Calculated properties

Formula  Symmetry  Case  Theory  Remark  Result
free-standing HfO2 slab (parent phase: polar orthorhombic Pca21, orientation: (001), cation layers: 6)  -  polar axis c, 1×2 cell, with 2 × (OH⁻ added on the positive face and H⁺ added on the negative face), doped with 2 Sm for Hf and 1 O vacancy per 52 Å² cell, dopants in the outermost cation layer at the polarization's negative face  r²SCAN+rVV10  not checked against measurements; sensitive to the arrangement of H  vacuum-level step change ΔΔE_vac (doped minus undoped, positive minus negative side of the polarisation) 0.26 eV
gas-phase dissociation RhCp(CO)(CNMe)⁻ → Rh(CO)(CNMe)⁻ + Cp  -  CNMe: methyl isocyanide  ωB97M-V//ωB97X-D3(BJ)  not checked against measurements  E_diss at 0 K 2.42 eV
O interstitial in a stack of monoclinic ZrO2(010) between two TiN(001) electrodes with 5.5 more O per nm²  -  2.4 Å inside the electrode from interface 1, 9.2×10¹³ per cm²  DFT (PBEsol)  one site in one model; the defect moves or rebonds away from this site; not checked against measurements  E_f(E_F,electrode) relative to molecular O2 -1.00 eV
amorphous HfO2 surface bearing 6.7 OH groups per nm²  -  reaction [C4H9N]H* + HfCp(NMe2)3 → [C4H9N]Hf(C5H5)(NMe2)2* + HNMe2 (HfCp(NMe2)3 = (cyclopentadienyl)tris(dimethylamido)hafnium) at a full inhibitor layer of butylamine (bound by BuNH2 + OH* → C4H10N* + H2O; 4.2 per nm²), 1.19 nm² cell  ωB97M-V//r²SCAN+rVV10  not checked against measurements; a higher saddle may lie on the way; one patch of a glass that a learned potential made  saddle-point energy relative to the isolated reactants 1.92 eV; energy barrier with respect to the adsorbed state 2.91 eV
coherent interface of Ir(111) with Ru(0001)  -  matched at 1:1 surface cells, rotated by 0°, Ru strained by 0.5% and 0.5%  r2SCAN meta-GGA  an idealized interface  shortest Ir-Ru distance across the interface 2.68 Å
amorphous SiO2 with 4.1 OH per nm²  -  reaction OH* + OctSH → C8H17S* + H2O (OctSH = 1-octanethiol), 2.90 nm² cell, gas at 10 Pa  transition-state theory on r²SCAN+rVV10  this method missed its lab check on sticking probabilities; one patch of a glass that a learned potential made; the slab has a lower form  Arrhenius activation energy for reaction from the adsorbed state (250 °C) 1.68 eV; log10 of the forward prefactor in s⁻¹ at 250 °C, with the adsorbed state as the initial state 11.1; base-10 logarithm of the unimolecular rate constant from the adsorbed state in s⁻¹ at 250 °C -5.1; decadic logarithm of the reverse reaction rate constant, k in s⁻¹, at 250 °C -0.3; log10 of the reaction probability at 250 °C -14.6
lone HCl molecule on substrate-free graphene with a C6 ring vacancy whose 6 perimeter carbon sites are occupied by oxygen  -  at the transition state for passing through  r²SCAN+rVV10  -  distance d_CM along the surface normal from the sheet's mid-plane to the centre of mass 0.00 Å; lateral distance of the center of mass from the defect center 0.09 Å; acute angle between the line from the molecule's Cl to its H and the sheet's normal 90 degrees; net molecular charge (Bader) -0.01 e; min. r(H_mol···O_sheet) 1.70 Å; min. r(Cl_mol···O_sheet) 2.72 Å
HfZrO4  Pc  C on O's site next to a vacancy of O, polar orthorhombic phase, Hf and Zr in alternate (001) planes, charge +1, spin 1/2, on the O site with 2 Hf and 2 Zr at a mean 2.19 Å and the O site with 2 Hf and 2 Zr at a mean 2.19 Å, about C1 symmetry, nucleus: Zr with 6 O at 2.06 to 2.37 Å and 1 C at 2.45 Å, 2.45 Å from the atom with the most spin  HSE06 hybrid DFT  this charge is never the stable one  C_Q(⁹¹Zr) -17.9 MHz; η_EFG 0.72; Voronoi atomic spin population ρ 0.042 electrons; atomic s spin population ρ_s (PAW sphere) 0.006 electrons; local p-channel spin population (PAW-sphere projection) 0.004 electrons; integrated d spin density inside the atomic PAW sphere 0.021 electrons